First-principles data

Compound & Space group & Method & Energy of formation [eV/atom] \\
\hline
NaFeNbSe3 & P21/m & DFT (r2SCAN) & -0.94 \\
CaPt2Bi2 & P21/m & r2SCAN+rVV10 & -0.55 \\
Ni7GeSb2 & I4/mmm & DFT (r2SCAN) & -0.12 \\
Cs3AuHF & P21/m & r2SCAN+rVV10 & -1.12 \\
Ti2MoIr & P4/mmm & DFT (r2SCAN) & -0.67 \\
CsRuS2 & C2/m & r2SCAN+rVV10 & -0.83 \\
Cu3Ag & Cmmm & DFT (r2SCAN) & 0.10 \\
Tl2Re3S6 & C2/c & DFT (r2SCAN) & -0.63 \\